| Formula | Symmetry | System | Theory | Remark | Result |
|---|---|---|---|---|---|
| SnTi4C2Se | P-6m2 | on the lattice of Zr4SnC2Se | HSE06 | - | DOS within ~0.2 eV of EF 0.445 states/eV per atom |
| K2TlCl3 | Immm | +1% biaxial strain in the (100) plane | HSE06 | - | lowest zone-centre optic mode frequency (negative when imaginary) 41.13 cm^-1 |
| Ca4CdCuO6 | C2/m | - | AM05+U | doubtful | mh* (harmonic average over directions) 1.668 m₀ |
| ZrW2N3 | R32 | - | r2SCAN | - | bulk resistivity at room temperature 48.2 μΩ·cm |
| InPO4 | F-43m | - | vdW-DF2 | without LO-TO splitting | highest Γ-point phonon frequency 1040 cm^-1 |
| ordered SrS0.8Se0.2 | C2/m | - | PET-OMat-S (machine-learned potential) | - | G_Hill 30.79 GPa; E_VRH 75.06 GPa; isotropic Poisson ratio (VRH) 0.219; vL (polycrystal) 4.774 km/s; S-wave velocity of the polycrystalline material 2.863 km/s; θD^el 308.6 K |
| MoPt | Pmma | -1% uniaxial strain along [001] | PBEsol | without LO-TO splitting | highest Γ-point phonon frequency 233 cm^-1 |
| MoSe2 | P-6m2 | - | rVV10 | - | lowest zone-centre optic mode frequency (negative when imaginary) 153.9 cm^-1 |